Relaxed structures from a DFT study of C on O's site next to Sc on Hf's site in HfZrO4 (Pc)

They can include metastable forms and reference structures, such as a clean host or a free molecule. Learned potentials proposed many of the starting structures, and made any amorphous part.

A periodic cell (CHf23O95ScZr24, charge -3), relaxed in DD-r2SCAN (20.5% exact exchange):
144
Lattice="-5.2573 -10.0683 5.0593 -5.2122 5.0342 -10.1186 5.2723 -5.0342 -10.1186" pbc="T T T"
Zr -0.107 -1.169 -17.7
O -1.355 -4.834 -16.422
O -1.369 0.146 -16.438
O -0.671 -2.195 -15.884
Hf -2.407 -6.218 -15.177
Hf 0.203 -3.873 -15.175
Hf -2.409 -1.182 -15.173
O -3.793 -5.221 -13.932
O -1.168 -4.851 -13.908
O -3.792 -0.209 -13.914
O -1.155 0.145 -13.927
O -4.506 -7.918 -13.364
O -4.527 -2.88 -13.376
O 0.722 -2.886 -13.363
O -1.891 -2.184 -13.368
O -1.891 -7.187 -13.344
Zr 2.499 -3.859 -12.652
Zr -2.745 -8.887 -12.638
Zr -5.39 -6.214 -12.646
Zr -0.121 -6.211 -12.64
Zr -2.759 -3.864 -12.632
Zr -0.121 -1.186 -12.645
Zr -2.746 1.167 -12.639
O -3.997 -10.251 -11.368
O -1.37 -9.876 -11.36
O -3.966 -5.272 -11.38
O 1.265 -5.223 -11.369
O -1.353 -4.84 -11.371
O 3.882 -4.843 -11.382
O -4.011 -0.206 -11.358
O -1.375 0.165 -11.374
O -5.95 -7.294 -10.948
O -3.272 -2.846 -10.864
O 1.937 -2.848 -10.85
O -3.28 -7.902 -10.815
O -0.671 -7.203 -10.819
O -5.935 -2.169 -10.809
O -0.666 -2.176 -10.816
O -3.307 2.163 -10.801
Hf -2.424 -11.234 -10.118
Hf -5.057 -8.866 -10.111
Hf 0.203 -8.892 -10.117
Hf -2.421 -6.195 -10.115
Hf 2.838 -6.189 -10.104
Hf -5.099 -3.93 -10.093
Hf 0.217 -3.859 -10.109
Hf -2.432 -1.189 -10.111
Hf -5.041 1.173 -10.118
O -3.799 -10.276 -8.853
O -1.179 -9.881 -8.868
O -3.73 -5.183 -8.858
O 4.088 -4.856 -8.862
O -1.15 -4.845 -8.856
O -3.794 -0.168 -8.855
O -6.418 0.218 -8.854
O -1.176 0.199 -8.85
O 1.464 -5.199 -8.844
C -6.467 -4.821 -8.825
O -4.501 -7.896 -8.359
O -1.918 -12.223 -8.302
O 0.718 -7.899 -8.304
O -7.124 -7.32 -8.286
O -1.89 -7.192 -8.306
O 3.329 -7.192 -8.296
O 0.713 -2.86 -8.314
O -4.471 -2.801 -8.313
O -1.889 -2.154 -8.305
O -4.536 2.165 -8.294
O -7.182 -2.068 -8.237
Zr -0.125 -11.259 -7.607
Zr -2.779 -8.871 -7.608
Zr 2.493 -8.895 -7.588
Zr -5.444 -6.15 -7.614
Zr -0.124 -6.202 -7.584
Zr -7.953 -3.932 -7.645
Zr -2.759 -3.842 -7.582
Zr -5.389 -1.188 -7.588
Zr -0.119 -1.165 -7.578
Zr -2.761 1.176 -7.579
Zr 2.492 -3.804 -7.529
O 1.239 -10.263 -6.331
O -4.007 -10.246 -6.331
O -1.379 -9.874 -6.348
O 1.235 -5.257 -6.304
O -9.236 -5.245 -6.307
O -3.991 -5.2 -6.308
O -1.371 -4.839 -6.314
O -4.008 -0.183 -6.31
O -1.401 0.182 -6.315
O -6.63 -4.842 -6.21
O -0.694 -12.254 -5.8
O -3.321 -7.886 -5.778
O 1.922 -7.902 -5.769
O -0.703 -7.215 -5.769
O 1.879 -2.886 -5.789
O -0.712 -2.172 -5.755
O -3.329 2.177 -5.751
O -5.968 -7.227 -5.701
O -8.559 -2.854 -5.701
O -3.325 -2.85 -5.748
O -5.923 -2.169 -5.74
Hf 0.215 -13.926 -5.062
Hf -2.428 -11.227 -5.094
Hf -5.061 -8.889 -5.059
Hf 0.182 -8.907 -5.074
Hf -2.438 -6.197 -5.063
Hf 0.207 -3.853 -5.052
Hf -2.445 -1.168 -5.058
Hf -7.675 -6.216 -5.035
Hf -5.064 -3.881 -5.048
O -1.205 -9.891 -3.856
O -3.811 -10.264 -3.82
O -9.054 -5.228 -3.783
O -3.815 -5.222 -3.791
O -1.208 -4.856 -3.79
O -3.838 -0.2 -3.793
O -1.25 0.213 -3.803
O -6.429 -4.85 -3.748
O -1.923 -12.242 -3.319
O -4.554 -7.902 -3.263
O -1.932 -7.202 -3.252
O -7.184 -7.185 -3.198
O -4.549 -2.879 -3.223
O 0.66 -2.913 -3.207
O -1.936 -2.153 -3.241
Zr -2.766 -8.917 -2.52
Zr -5.387 -6.227 -2.506
Zr -0.165 -6.23 -2.511
Zr -2.768 -3.856 -2.519
Zr -0.148 -1.166 -2.545
O -1.357 -9.867 -1.358
O -4.053 -10.196 -1.301
O -4.025 -5.207 -1.254
O -1.41 -4.846 -1.247
O -3.354 -7.858 -0.736
O -5.969 -7.216 -0.701
O -3.328 -2.844 -0.697
O -0.715 -2.177 -0.69
Hf -5.062 -8.92 0.003
Hf -2.442 -6.226 0.026
Sc -2.408 -11.199 0.069
O -3.965 -10.309 1.254
O -3.836 -5.196 1.251
O -4.547 -7.886 1.767

A periodic cell (CHf23O95ScZr24, charge +1), relaxed in r2SCAN:
144
Lattice="-5.2808 -10.1022 5.078 -5.2348 5.0511 -10.1561 5.2962 -5.0511 -10.1561" pbc="T T T"
Zr -0.026 -1.105 -17.922
O -1.339 -4.858 -16.52
O -1.315 -0.023 -16.499
O -3.21 -2.837 -15.939
Hf -2.389 -6.218 -15.249
Sc 0.274 -4.142 -15.236
Hf -2.467 -1.114 -15.183
C -0.544 -2.239 -14.367
O -3.823 -5.289 -13.976
O -3.822 -0.209 -13.951
O -1.2 -4.939 -13.938
O -1.293 0.378 -13.934
O 0.476 -2.825 -13.561
O -1.817 -2.263 -13.459
O -4.546 -7.961 -13.419
O -1.912 -7.251 -13.419
O -4.477 -2.883 -13.43
Zr -2.738 -8.915 -12.679
Zr -5.408 -6.263 -12.704
Zr -0.127 -6.259 -12.673
Zr -2.779 -3.994 -12.68
Zr 2.534 -3.91 -12.668
Zr -2.791 1.242 -12.675
Zr -0.16 -0.978 -12.648
O -4.034 -10.326 -11.427
O -1.397 -9.934 -11.404
O -4.013 -5.269 -11.417
O 1.239 -5.225 -11.395
O -1.383 -4.875 -11.387
O 3.865 -4.861 -11.425
O -4.015 -0.179 -11.416
O -1.397 0.237 -11.38
O -3.335 -7.926 -10.856
O -5.991 -7.312 -10.9
O -0.702 -7.265 -10.861
O -3.32 -2.859 -10.901
O 1.91 -2.829 -10.933
O -5.96 -2.2 -10.868
O -0.695 -2.163 -10.866
O -3.345 2.22 -10.852
Hf -2.474 -11.322 -10.164
Hf -5.05 -3.874 -10.156
Hf -5.071 1.171 -10.157
Hf -5.061 -8.956 -10.144
Hf 0.195 -8.95 -10.148
Hf -2.426 -6.245 -10.133
Hf 2.819 -6.239 -10.139
Hf 0.191 -3.844 -10.146
Hf -2.433 -1.179 -10.143
O -3.812 -10.246 -8.885
O -1.189 -9.928 -8.886
O -3.807 -5.235 -8.893
O 1.47 -5.23 -8.87
O -1.17 -4.861 -8.88
O -6.441 -4.847 -8.905
O 4.09 -4.828 -8.922
O -3.825 -0.165 -8.905
O -6.459 0.193 -8.904
O -1.178 0.187 -8.878
O -1.998 -12.291 -8.343
O -4.557 -7.92 -8.339
O 0.728 -7.931 -8.341
O -1.906 -7.209 -8.328
O 3.389 -7.198 -8.279
O -7.218 -7.138 -8.286
O -4.537 -2.88 -8.347
O 0.74 -2.884 -8.331
O -7.188 -2.165 -8.341
O -1.912 -2.172 -8.338
O -4.577 2.165 -8.323
Zr -0.142 -11.276 -7.623
Zr -2.751 -8.901 -7.605
Zr 2.51 -8.926 -7.629
Zr -5.396 -6.217 -7.618
Zr -0.117 -6.229 -7.613
Zr -8.034 -3.867 -7.628
Zr -2.76 -3.872 -7.604
Zr 2.508 -3.869 -7.593
Zr -5.393 -1.18 -7.632
Zr -0.129 -1.169 -7.62
Zr -2.784 1.18 -7.589
O -3.925 -0.322 -6.381
O 1.249 -10.267 -6.346
O -3.994 -10.232 -6.315
O -1.38 -9.905 -6.336
O -9.295 -5.219 -6.345
O -4.019 -5.243 -6.338
O 1.247 -5.23 -6.322
O -1.377 -4.869 -6.333
O -6.65 -4.839 -6.34
O -1.365 0.199 -6.325
O -0.723 -12.286 -5.809
O -3.325 -7.891 -5.772
O -5.959 -7.223 -5.776
O -0.67 -7.24 -5.783
O 1.949 -2.894 -5.765
O -8.602 -2.844 -5.8
O -5.949 -2.18 -5.782
O -0.693 -2.193 -5.795
O -3.45 2.196 -5.827
O -3.303 -2.911 -5.745
Hf 0.203 -13.936 -5.11
Hf -2.453 -11.259 -5.092
Hf 0.207 -8.923 -5.077
Hf -7.683 -6.22 -5.094
Hf -2.436 -6.217 -5.07
Hf -5.069 -3.879 -5.075
Hf 0.168 -3.876 -5.079
Hf -2.426 -1.192 -5.083
Hf -5.07 -8.893 -5.036
O -3.821 -10.288 -3.803
O -1.187 -9.911 -3.82
O -3.831 -5.257 -3.808
O -9.09 -5.235 -3.84
O -6.463 -4.866 -3.809
O -1.195 -4.865 -3.804
O -3.813 -0.206 -3.78
O -1.194 0.18 -3.804
O -1.944 -12.279 -3.285
O -7.208 -7.223 -3.269
O -1.917 -7.231 -3.258
O 0.681 -2.88 -3.267
O -4.564 -7.938 -3.23
O -4.573 -2.898 -3.246
O -1.93 -2.175 -3.238
Zr -2.77 -8.926 -2.525
Zr -5.434 -6.235 -2.527
Zr -0.153 -6.248 -2.526
Zr -2.788 -3.876 -2.539
Zr -0.151 -1.18 -2.529
O -4.024 -10.31 -1.254
O -1.396 -9.938 -1.26
O -4.051 -5.245 -1.254
O -1.41 -4.865 -1.26
O -3.358 -7.919 -0.703
O -6.024 -7.257 -0.701
O -3.354 -2.865 -0.694
O -0.719 -2.162 -0.671
Hf -2.462 -11.276 0.01
Hf -5.094 -8.937 -0.004
Hf -2.467 -6.228 -0.001
O -3.853 -10.286 1.26
O -3.854 -5.251 1.264
O -4.609 -7.934 1.823

A periodic cell (CHf23O95ScZr24, charge -1), relaxed in r2SCAN:
144
Lattice="-5.2808 -10.1022 5.078 -5.2348 5.0511 -10.1561 5.2962 -5.0511 -10.1561" pbc="T T T"
Zr -0.08 -1.167 -17.742
O -1.352 -4.826 -16.509
O -1.384 0.183 -16.469
O -0.658 -2.169 -15.917
Hf -2.412 -6.198 -15.293
Hf 0.216 -3.902 -15.208
Hf -2.429 -1.195 -15.231
O -3.801 -5.242 -13.985
O -1.18 -4.888 -13.966
O -3.795 -0.186 -13.965
O -1.175 0.181 -13.954
O -1.917 -7.258 -13.62
O -4.485 -7.939 -13.368
O -4.533 -2.875 -13.417
O 0.728 -2.869 -13.409
O -1.906 -2.16 -13.4
Zr -2.615 -8.915 -12.691
Zr -5.348 -6.233 -12.7
Zr -2.749 -3.875 -12.696
Zr 2.51 -3.898 -12.683
Zr -0.111 -1.198 -12.662
Zr -2.769 1.19 -12.685
Zr -0.298 -6.349 -12.56
O -4.028 -10.148 -11.395
O -1.408 -10.131 -11.432
O 1.245 -5.256 -11.421
O -4.011 -5.2 -11.427
O 3.889 -4.86 -11.391
O -1.329 -4.742 -11.409
O -4.026 -0.176 -11.416
O -1.392 0.201 -11.411
C -1.236 -7.559 -11.026
O -2.713 -7.864 -10.857
O 1.945 -2.853 -10.86
O -3.314 -2.844 -10.861
O -5.956 -2.182 -10.877
O -3.347 2.215 -10.888
O -5.824 -7.249 -10.847
O -0.663 -2.14 -10.82
Hf 2.818 -6.214 -10.158
Hf -5.058 -3.866 -10.154
Hf 0.213 -3.871 -10.166
Hf -5.077 1.181 -10.161
Hf -2.449 -11.316 -10.122
Hf -5.13 -8.982 -10.08
Hf 0.18 -8.985 -10.15
Sc -2.429 -5.978 -10.067
Hf -2.43 -1.168 -10.148
O -3.832 -10.297 -8.878
O -1.201 -9.923 -8.873
O 1.448 -5.234 -8.894
O -6.447 -4.855 -8.887
O 4.096 -4.864 -8.869
O -1.165 -4.789 -8.85
O -3.814 -0.159 -8.904
O -6.463 0.2 -8.906
O -1.178 0.191 -8.885
O -3.87 -5.169 -8.834
O -4.523 -7.917 -8.374
O -7.151 -7.24 -8.355
O -4.539 -2.83 -8.365
O -7.184 -2.17 -8.362
O -4.563 2.186 -8.355
O -1.915 -12.291 -8.32
O 0.701 -7.947 -8.347
O 3.341 -7.21 -8.338
O 0.732 -2.874 -8.318
O -1.927 -2.141 -8.321
O -1.949 -7.141 -8.157
Zr -0.133 -11.305 -7.603
Zr -2.754 -8.884 -7.609
Zr 2.484 -8.912 -7.633
Zr -5.384 -6.212 -7.615
Zr -0.162 -6.237 -7.617
Zr -8.03 -3.86 -7.614
Zr 2.497 -3.871 -7.613
Zr -2.77 -3.845 -7.593
Zr -5.401 -1.164 -7.638
Zr -0.134 -1.185 -7.614
Zr -2.771 1.181 -7.617
O -4.032 -0.183 -6.352
O -4.022 -10.277 -6.331
O 1.231 -10.273 -6.346
O -1.389 -9.912 -6.325
O -9.299 -5.234 -6.319
O -4.029 -5.227 -6.309
O 1.236 -5.239 -6.335
O -6.665 -4.87 -6.333
O -1.39 -4.844 -6.314
O -1.4 0.182 -6.328
O -5.979 -2.195 -5.872
O -0.692 -12.291 -5.756
O -3.336 -7.915 -5.755
O 1.935 -7.919 -5.792
O -5.963 -7.251 -5.801
O 1.972 -2.87 -5.769
O -8.624 -2.841 -5.827
O -3.333 -2.844 -5.796
O -0.683 -2.189 -5.783
O -3.377 2.23 -5.84
O -0.678 -7.218 -5.732
Hf -2.437 -11.275 -5.069
Hf -5.078 -8.931 -5.073
Hf 0.182 -8.925 -5.072
Hf -7.703 -6.229 -5.076
Hf -2.441 -6.22 -5.078
Hf 0.19 -3.879 -5.081
Hf -5.077 -3.842 -5.075
Hf -2.446 -1.165 -5.065
Hf 0.218 -13.974 -5.037
O -3.755 -0.098 -3.869
O -3.822 -10.307 -3.808
O -1.195 -9.906 -3.805
O -9.063 -5.256 -3.798
O -3.818 -5.243 -3.801
O -6.418 -4.882 -3.807
O -1.195 -4.851 -3.807
O -1.155 0.169 -3.793
O -7.183 -7.252 -3.295
O 0.7 -2.881 -3.26
O -4.533 -2.843 -3.329
O -1.928 -2.165 -3.256
O -1.911 -12.273 -3.242
O -4.563 -7.973 -3.247
O -1.944 -7.215 -3.246
Zr -2.812 -3.854 -2.55
Zr -2.772 -8.934 -2.535
Zr -5.406 -6.278 -2.522
Zr -0.159 -6.23 -2.543
Zr -0.143 -1.187 -2.521
O -4.024 -10.311 -1.255
O -1.398 -9.935 -1.253
O -4.037 -5.259 -1.259
O -1.431 -4.846 -1.259
O -3.342 -7.929 -0.71
O -5.984 -7.316 -0.688
O -3.503 -2.798 -0.743
O -0.774 -2.21 -0.72
Hf -2.433 -11.281 0.007
Hf -5.078 -8.961 0.007
Hf -2.465 -6.234 -0.012
O -3.81 -10.317 1.275
O -3.843 -5.29 1.287
O -4.584 -7.955 1.819

A periodic cell (CHf23O95ScZr24, charge -3), relaxed in r2SCAN:
144
Lattice="-5.2808 -10.1022 5.078 -5.2348 5.0511 -10.1561 5.2962 -5.0511 -10.1561" pbc="T T T"
Zr -0.106 -1.173 -17.768
O -1.363 -4.85 -16.479
O -1.377 0.146 -16.496
O -0.674 -2.205 -15.94
Hf -2.415 -6.239 -15.234
Hf 0.206 -3.886 -15.233
Hf -2.418 -1.186 -15.232
O -3.805 -5.241 -13.983
O -1.168 -4.864 -13.959
O -3.804 -0.213 -13.965
O -1.155 0.149 -13.979
O -4.53 -7.947 -13.414
O -1.903 -7.209 -13.393
O -4.551 -2.893 -13.426
O 0.722 -2.898 -13.412
O -1.903 -2.188 -13.417
Zr -2.756 -8.917 -12.687
Zr -5.411 -6.235 -12.697
Zr -0.119 -6.232 -12.689
Zr -2.769 -3.877 -12.681
Zr 2.511 -3.872 -12.701
Zr -0.12 -1.189 -12.695
Zr -2.758 1.17 -12.689
O -4.017 -10.286 -11.407
O -1.379 -9.908 -11.4
O -3.986 -5.291 -11.419
O 1.268 -5.241 -11.408
O -1.362 -4.856 -11.41
O 3.897 -4.859 -11.421
O -4.031 -0.207 -11.397
O -1.383 0.167 -11.413
O -5.975 -7.32 -10.987
O -3.294 -7.926 -10.854
O -0.673 -7.23 -10.856
O -3.287 -2.854 -10.9
O 1.946 -2.855 -10.888
O -0.669 -2.186 -10.854
O -5.96 -2.179 -10.847
O -3.322 2.173 -10.839
Hf -2.432 -11.272 -10.158
Hf -5.078 -8.896 -10.152
Hf 0.206 -8.922 -10.157
Hf -2.43 -6.216 -10.155
Hf -2.441 -1.192 -10.152
Hf -5.062 1.177 -10.157
Hf 2.852 -6.21 -10.143
Hf -5.119 -3.944 -10.136
Hf 0.22 -3.871 -10.149
O -3.811 -10.314 -8.885
O -1.179 -9.911 -8.901
O -3.745 -5.204 -8.891
O 1.476 -5.218 -8.876
O -1.152 -4.857 -8.888
O 4.111 -4.87 -8.895
C -6.492 -4.834 -8.861
O -3.806 -0.172 -8.887
O -6.442 0.22 -8.885
O -1.176 0.203 -8.883
O -4.526 -7.925 -8.391
O -1.929 -12.262 -8.334
O 0.718 -7.928 -8.335
O -7.158 -7.339 -8.315
O -1.903 -7.213 -8.336
O 3.34 -7.214 -8.327
O 0.712 -2.872 -8.345
O -4.498 -2.817 -8.341
O -1.903 -2.158 -8.337
O -7.215 -2.076 -8.27
O -4.559 2.169 -8.325
Zr -7.99 -3.945 -7.676
Zr -0.124 -11.296 -7.638
Zr -2.79 -8.901 -7.639
Zr 2.506 -8.925 -7.619
Zr -5.466 -6.172 -7.643
Zr -0.123 -6.222 -7.615
Zr -2.769 -3.855 -7.612
Zr 2.504 -3.815 -7.557
Zr -5.412 -1.192 -7.618
Zr -0.119 -1.168 -7.609
Zr -2.773 1.18 -7.61
O -4.027 -10.281 -6.352
O 1.242 -10.298 -6.351
O -1.388 -9.907 -6.369
O -9.279 -5.264 -6.328
O 1.236 -5.277 -6.324
O -4.01 -5.218 -6.329
O -1.38 -4.854 -6.334
O -4.028 -0.185 -6.33
O -1.41 0.184 -6.335
O -6.661 -4.857 -6.234
O -0.697 -12.298 -5.819
O -3.337 -7.909 -5.798
O 1.931 -7.927 -5.787
O -0.707 -7.242 -5.787
O -3.34 -2.857 -5.767
O 1.888 -2.896 -5.807
O -5.95 -2.18 -5.759
O -0.714 -2.181 -5.774
O -3.344 2.187 -5.77
O -5.994 -7.254 -5.72
O -8.597 -2.861 -5.719
Hf 0.218 -13.973 -5.083
Hf -2.437 -11.264 -5.116
Hf -5.082 -8.919 -5.08
Hf 0.184 -8.937 -5.096
Hf -7.708 -6.238 -5.057
Hf -2.447 -6.217 -5.085
Hf -5.084 -3.894 -5.069
Hf 0.21 -3.865 -5.074
Hf -2.454 -1.172 -5.079
O -1.205 -9.922 -3.87
O -3.823 -10.301 -3.834
O -9.089 -5.248 -3.797
O -3.828 -5.242 -3.805
O -6.453 -4.863 -3.764
O -1.209 -4.87 -3.804
O -3.849 -0.204 -3.806
O -1.25 0.216 -3.817
O -1.936 -12.28 -3.332
O -4.577 -7.931 -3.275
O -1.944 -7.224 -3.265
O -1.947 -2.159 -3.254
O -7.22 -7.207 -3.211
O -4.572 -2.891 -3.236
O 0.661 -2.923 -3.222
Zr -0.148 -1.169 -2.558
Zr -2.777 -8.947 -2.533
Zr -0.165 -6.251 -2.522
Zr -5.41 -6.247 -2.519
Zr -2.779 -3.87 -2.531
O -1.365 -9.899 -1.359
O -4.073 -10.231 -1.302
O -4.046 -5.225 -1.256
O -1.42 -4.862 -1.248
O -3.368 -7.884 -0.735
O -5.995 -7.242 -0.702
O -3.343 -2.851 -0.697
O -0.718 -2.187 -0.691
Hf -5.084 -8.949 0
Hf -2.451 -6.249 0.024
Sc -2.416 -11.231 0.066
O -3.977 -10.345 1.259
O -3.848 -5.216 1.255
O -4.57 -7.914 1.772
